DFT results

Compound  Symmetry  Method  Result
tetragonal Pt1 Ti1 Y1  P4/nmm, tetragonal  HSE06 hybrid DFT  single-crystal elastic constant C33 175.7 GPa; single-crystal elastic constant C44 33.27 GPa; ν_VRH 0.357; polycrystalline longitudinal sound velocity 4.336 km s⁻¹; polycrystalline transverse sound velocity 2.046 km s⁻¹; θD^el 246.6 K
Cu4MnSe4  I-42m  DFT-LDA  density of electronic states g(E) within roughly 0.2 eV on either side of the Fermi level 0.373 states/eV per atom; DOS spin polarization near EF 91.11 %; largest atomic spin magnetic moment 3.169 μ_B
tetragonal Ag1 Au1 Ca2  P4/mmm, tetragonal  r2SCAN meta-GGA  intrinsic resistivity at 300 K 12 μΩ cm
hexagonal Ga1 Pt2 Si1 Zn4  P-6m2, hexagonal  r2SCAN+rVV10+SOC  atomic volume 15 Å^3/atom